DFT results

We ran PBEsol on ZrTiSi [P4/nmm] and found that its ρ(300 K) is 36 uOhm cm.

When MgZn4Te5 [I-4m2] is calculated with MS-PBEl, the computed band gap is 1.6 eV.

When La3RuZn2 [P4/mmm] is calculated with PBEsol, the D(E) averaged from about 0.2 eV below to about 0.2 eV above EF is 1.091 states/eV per atom, the VRH shear modulus G is 14.62 GPa, the Hill Young's modulus EH is 40.63 GPa, the C11 is 77.39 GPa, the C12 is 55.05 GPa and the C13 is 52.88 GPa.

When MoCd4 [Im-3m] is calculated with HISS, the total magnetic moment per atom is 0.8 μB/atom.